Computed values

PBE0-D3(BJ) predicts that the gas-phase reaction GeH3Ph → GeH2 + C6H6 (remark: not checked against measurements) has a molar enthalpy of reaction, Δ_rH_m, at 298 K of 141.8 kJ mol⁻¹ and a reaction entropy ΔS$_r$ (298 K, 1 bar) of 127 J/(mol K). transition-state theory on optB88-vdW//r²SCAN+rVV10 gives the reaction O-H* + Hf(MeCp)2Me(OMe) → O-Hf(MeCp)2(OMe)* + CH4 (Hf(MeCp)2Me(OMe) = methoxo(methyl)bis(methylcyclopentadienyl)hafnium) on amorphous WO$_3$ with an OH density of 4.1 nm⁻², as a model of native W oxide (1.46 nm² cell, gas at 10 Pa) (remark: r2SCAN+rVV10 missed its lab check on sticking probabilities; an approximate top, which may be no true saddle; one patch of a glass that a learned potential made) a base-10 logarithm of the unimolecular rate constant from the adsorbed state in s⁻¹ at 250 °C of 10.7.